Simulation summary

WC-type TaN with Al substituted on Ta sites at the (10-11) twin boundary, solute coverage of one atom per 0.90 nm²; r2SCAN (remark: not checked against measurements); energy of the solute at its most stable segregation site minus that on a substitutional site in bulk TaN: -1.04 eV